Relaxed structures from a DFT study of La on Zr's site next to interstitial H in ZrSiO4 (I41/amd)

They can include metastable forms, forms that only their symmetry keeps from distorting, and reference structures, such as a clean host or a free molecule. Many lattices were held, and may come from another functional. Learned potentials proposed many of the starting structures, and made any amorphous part.

A supercell with the defect (1 H, 1 La, 120 O, 30 Si and 29 Zr atoms, charge +2, net moment 2 μB), relaxed in HSE06:
181
Lattice="-9.9342 3.3114 -8.982 3.3114 9.9342 8.982 9.9342 -3.3114 -8.982" pbc="T T T"
O 0.023 0.8 -16.892
Si 0.007 1.727 -15.589
O -1.218 1.604 -14.573
O 1.233 1.639 -14.568
Zr -3.318 1.67 -14.207
O 3.359 -0.447 -13.772
O -0.021 3.742 -13.152
Zr 0.014 1.647 -12.655
O -4.519 1.706 -12.313
O -2.084 1.655 -12.29
O 2.114 1.654 -12.28
O 2.083 4.922 -11.654
Zr 6.633 -1.626 -11.246
Si -3.304 1.671 -11.23
Si 3.336 1.661 -11.218
Zr -0.008 4.977 -11.23
O 0.019 0.443 -10.774
O -6.637 2.875 -10.798
O 0.008 2.884 -10.793
O 3.276 7.01 -10.287
O 3.336 0.437 -10.145
O -3.294 2.88 -10.146
O 3.34 2.87 -10.137
Si 0.021 1.669 -9.715
Si 6.622 1.664 -9.729
Zr -3.323 4.949 -9.728
Zr 3.281 4.947 -9.736
O 5.435 -1.677 -9.302
O 7.869 -1.653 -9.336
O -5.425 4.943 -9.306
O -1.228 5.02 -9.308
O 1.2 5.007 -9.311
O 5.419 5.114 -9.299
O 5.415 1.642 -8.645
O -1.198 1.668 -8.646
O 1.238 1.663 -8.645
O 0.792 8.249 -8.554
Si 6.661 -1.674 -8.232
Zr 3.325 1.64 -8.223
Zr -3.268 1.682 -8.228
Si -6.662 4.942 -8.248
Si -0.014 5.007 -8.224
La 3.132 8.357 -8.236
O 3.335 -0.459 -7.827
O 3.32 3.68 -7.795
O -3.298 3.759 -7.816
O 3.318 6.073 -7.846
O -3.323 6.185 -7.805
O 6.675 -0.449 -7.158
O -6.712 3.689 -7.202
O 6.601 3.746 -7.16
O 0.005 3.773 -7.169
O -6.658 6.147 -7.153
O -0.049 6.208 -7.115
O 6.655 6.185 -7.133
Zr 0.024 1.66 -6.758
Zr 6.608 1.645 -6.742
Si 3.313 4.906 -6.732
Si -3.311 4.964 -6.73
Zr -0.004 8.287 -6.569
O -2.107 8.264 -6.382
O 2.105 1.634 -6.315
O 4.54 1.62 -6.313
O -4.511 1.683 -6.311
O -2.077 1.677 -6.324
O 8.709 1.696 -6.32
O -4.553 8.249 -6.307
O 4.582 8.308 -6.219
O 2.027 8.323 -6.107
O -4.54 4.953 -5.67
O 2.094 4.959 -5.651
O 4.529 4.95 -5.652
O 8.713 4.979 -5.668
O -2.101 4.963 -5.649
Si -3.305 8.262 -5.26
Si 3.32 1.641 -5.239
Si -3.287 1.675 -5.243
Si 9.919 1.659 -5.229
Zr -6.606 4.959 -5.219
Zr -0.006 4.956 -5.239
Zr 6.614 4.951 -5.238
Si 3.353 8.285 -5.161
O 0.009 0.43 -4.857
O 0.013 2.877 -4.873
O 6.643 0.438 -4.831
O 6.611 2.868 -4.82
O -6.635 7.044 -4.827
O -0.03 7.057 -4.757
O 6.672 7.052 -4.793
O -0.064 9.507 -4.756
O 3.316 0.426 -4.161
O -3.308 2.886 -4.16
O 3.335 2.863 -4.168
O 9.938 2.876 -4.165
O -3.28 7.052 -4.178
O -3.291 9.481 -4.196
O 3.343 7.051 -4.111
O 3.366 9.495 -4.078
Si 0.012 1.659 -3.81
Zr 9.954 4.977 -3.798
Si 6.625 1.648 -3.744
Zr -3.305 4.967 -3.741
Zr 3.299 4.961 -3.742
Si -6.626 8.261 -3.741
Si -0.003 8.281 -3.689
Si 6.652 8.266 -3.713
O -1.221 4.941 -3.308
O 1.21 4.941 -3.312
O 7.846 4.914 -3.324
O -5.39 4.974 -3.323
O 5.4 4.98 -3.326
O 5.404 1.623 -2.672
O -1.21 1.705 -2.736
O 1.23 1.687 -2.734
O 7.836 1.66 -2.663
O -5.396 8.25 -2.676
O 5.444 8.243 -2.627
O -1.216 8.27 -2.623
O 1.227 8.298 -2.64
O 7.866 8.277 -2.635
Zr 3.332 1.661 -2.262
Si 6.62 4.881 -2.274
Zr -3.304 8.266 -2.266
Si -0.005 4.959 -2.235
Zr 3.328 8.271 -2.213
O 9.896 3.768 -1.871
O 10 6.213 -1.907
O -3.163 10.36 -1.896
O 3.296 3.743 -1.833
O -3.307 3.762 -1.825
O -3.327 6.2 -1.815
O 3.287 6.175 -1.813
O 6.5 3.702 -1.181
O 6.663 6.138 -1.187
O 0.001 6.198 -1.177
O -0.009 10.39 -1.171
O -0.01 3.752 -1.122
Zr 0.009 1.647 -0.928
Si 9.783 5.014 -0.863
Si 3.253 4.954 -0.755
Zr 0.006 8.321 -0.751
Si -3.131 11.564 -0.829
Zr 6.651 8.317 -0.733
O 2.072 1.684 -0.373
O -2.086 8.266 -0.319
O 2.1 8.276 -0.322
O 4.543 8.254 -0.328
O 8.357 5.219 -0.072
H -4.62 10.286 0.091
O -4.425 11.25 0.2
O -2.091 4.991 0.325
O 2.05 4.956 0.333
O 4.463 4.956 0.335
O -2.041 11.64 0.34
Zr -0.023 5.112 0.729
Si 3.322 8.265 0.747
Zr 6.463 4.927 0.772
Si -3.29 8.279 0.761
O 6.591 7.04 1.146
O -0.006 7.116 1.155
O -0.007 9.535 1.16
O -0.022 3.093 1.463
O 3.308 7.042 1.821
O 3.329 9.487 1.813
O 9.951 7.054 1.854
Si -0.008 8.329 2.239
Si 6.628 8.253 2.224
Zr 3.272 4.947 2.263
Zr -3.261 11.576 2.327
O 1.199 4.991 2.666
O 1.217 8.295 3.29
O 5.417 8.265 3.299
O 7.847 8.262 3.303
Zr 3.322 8.264 3.704
O 3.3 6.158 4.15
O 0.006 10.386 4.797
Zr 6.635 8.27 5.187
O 4.557 8.243 5.603
O 2.102 8.259 5.57
Si 3.316 8.25 6.645
O 3.298 9.552 7.622
